We ran r²SCAN (on a learned potential's structures, which DFT didn't relax again where its forces were small, with any size correction from that potential's own relaxations) on LiCl·H2O [P2/c] (ion: Li, by: vacancy, directions: 3) and found that its migration barrier for Li by vacancies in all three directions is 0.31 eV.